Computed values

Fe2Co3PtNi2 (No. 47), Mn-on-Fe substitution (Mn(Fe)) (next to 4 Co, 4 Ni and 4 Pt), 25% Mn doping | PBEsol | a-axis length: 3.588 Å | b lattice parameter: 3.597 Å | length of lattice vector c: 7.014 Å | average bond length at the dopant site (12 nearest neighbors): 2.570 Å | ΔV_atom/V_atom: 0.374 %